Computed values

Formula & Case & Theory & Remark & Result \\
\hline
an As vacancy near the interface of HfO2 on In-terminated InAs(001) & 5.0 Å into the InAs from interface 1, the upper cation-terminated (001) face of InAs against HfO2, at a site bonded to 4 In & TASK & one site in one model; a metastable level in HSE06; the same calculation in HSE06 missed its lab check & thermodynamic charge-state transition energy (+3/+2) from the valence band top of InAs 0.13 eV; thermodynamic charge-state transition energy (0/-1) from the valence band top of InAs 0.35 eV \\
H interstitial adjacent to the In-terminated InAs(001)/Al2O3 interface & 7.1 Å into the InAs from interface 1, the upper cation-terminated (001) face of InAs against Al2O3, bonded to 1 As at charge +1, bonded to 1 In at charge -1 & HISS & one site in one model; one charge is only metastable; the same calculation in HSE06 missed its lab check & thermodynamic charge-state transition energy (+1/0) from the valence band top of InAs 1.57 eV \\